Simulation summary

Within r2SCAN, monoclinic BaGePt2Sb [P2_1/m] (remark: metallic, and in good metals electrons carry most of the heat) is found to have a bulk over shear modulus of 3.91, a longitudinal sound speed of 3.39 km/s, a transverse sound speed of 1.48 km/s, a mean sound speed of 1.67 km/s, a Debye temperature of 176 K and a minimum lattice thermal conductivity of 0.44 W/(m K).
Within r2SCAN+rVV10, tetragonal RuS [P4/nmm] is found to have a shear modulus of 33.7 GPa, a Young's modulus of 86.5 GPa, a Poisson ratio of 0.28, a density of 6.17 g/cm³, a hydrostatic bulk modulus of 36.1 GPa and a universal anisotropy index of 11.
triclinic Cu3K2O12Se4 [P-1] was studied in r2SCAN+U, where its formation energy equals -1.1 eV/atom.
AuAsO4 [Cc] was studied in r2SCAN+rVV10, where its electron mass (at 7° from a) equals 0.73 m_e, its electron mass (at 7° from the normal to the ab plane) equals 9.8 m_e and its electron mass (along b) equals 31 m_e.
Within r2SCAN, NaPdF4 [P21/c] is found to have a hole mass (along b) of 2.5 m_e and a hole mass (at 2° from c) of 3.8 m_e.
Within r2SCAN, orthorhombic AsH2O4Tl [Fdd2] is found to have an electrons per atom (filled shells, Tl 6s) of 1.9, a band centre from the valence band top (filled shells, Tl 6s) of -1.94 eV, an electrons per atom (filled shells, Tl 6p) of 0.5, a band centre from the valence band top (filled shells, Tl 6p) of -2.56 eV, an electrons per atom (filled shells, H 1s) of 0.4 and a band centre from the valence band top (filled shells, H 1s) of -6.71 eV.
Within r2SCAN shifted to the HSE06 gap + SOC, trigonal Bi3Br7S [P3m1] is found to have a theoretical onset above band gap of 0.14 eV, an onset of direct absorption at 10 per μm of 2.59 eV, a direct absorption at 589 nm of 0.00 per μm and an efficiency of an ideal solar cell 0.5 μm thick by direct absorption of 14.3 %.
monoclinic HfO5Y2 [P2_1/c] was studied in r2SCAN, where its cohesive energy with spin-orbit coupling equals 7.32 eV/atom.
Within r2SCAN, 99Ru Mössbauer spectroscopy of tetragonal Ge2RhRuYb [I-4m2] is found to have an isomer shift against Ru metal (Ru) of -0.48 mm/s, a quadrupole coupling (Ru) of 0.09 mm/s, a field gradient Vzz (Ru) of 1.12 ×10²¹ V/m² and a field gradient's asymmetry (Ru) of 0.00.
Within r2SCAN+rVV10, Ca2AuBi [P4/mmm] is found to have a states at the Fermi level of 0.37 per eV per atom.
tetragonal La3MgY2 [P4/mmm] was studied in r2SCAN, where its field gradient Vzz (Y) equals 4.09 ×10²¹ V/m², its field gradient's asymmetry (Y) equals 0.00, its field gradient Vzz (Mg) equals -0.07 ×10²¹ V/m², its field gradient's asymmetry (Mg) equals 0.00, its quadrupole coupling size (Mg) equals 0.339 MHz and its highest NQR line (Mg) equals 0.102 MHz.
Within r2SCAN, monoclinic Ba2CuGePd6 [C2/m] is found to have a colour CIELAB (L*) of 77, a colour CIELAB (a*) of 0.00, a colour CIELAB (b*) of -2 and a colour CIELAB (C*) of 2.